- RhSbP [P21/c], holes: HSE06+SOC peak relaxation-time-normalized power factor at room temperature with S at least 100 μV K⁻¹ in absolute value 17 ×10¹⁰ W/(m K² s)
- rhombohedral MgTe [#166]: r2SCAN+rVV10 (remark: without LO-TO splitting) highest-frequency Γ mode without LO–TO splitting 258 1/cm
- Sc4SeS5 [C2/m], holes: HSE06+SOC maximum power factor per unit relaxation time (PF/τ) at room temperature 8.9 ×10¹⁰ W/(m K² s), maximum power factor per unit relaxation time (PF/τ) at 600 K 22 ×10¹⁰ W/(m K² s), maximum power factor per unit relaxation time (PF/τ) at 900 K 35 ×10¹⁰ W/(m K² s)
- rhombohedral Nb₂O₃ [#148]: DFT (r2SCAN) (remark: without LO-TO splitting) highest-frequency Γ mode without LO–TO splitting 719 1/cm